First-principles data

crystal & theory & d$_{min}$ (film–substrate) [Å] & interface dipole potential step ΔV [eV] \\
\hline
Fm$\bar{3}$m Pb (100) grown on Fm$\bar{3}$m RbCl (100) & r2SCAN+rVV10 & 3.54 & 0.583 \\
P-6m2 MoP(10-11) on P-4m2 CdZnTe2(100) [zincblende (110)] & r2SCAN+rVV10 & 2.66 & -0.619 \\